First-principles data

compound & symmetry & theory & remark & result \\
\hline
MoRh$_{2}$W & I4/mmm & PBEsol & - & ρ(300 K) 6.6 uOhm cm \\
AuY$_{3}$Zn$_{2}$ & P$\bar{3}$m1 & HSE06 & - & calculated electronic band gap 0.00 eV \\
BeOsGe & I4mm & HSE06 & doubtful & harmonic average of the effective mass of holes over crystal directions 0.252 m₀ \\
Al$_{2}$In$_{2}$P$_{3}$Sb & Pmm2 & HISS+SOC & - & calculated electronic band gap 1.72 eV \\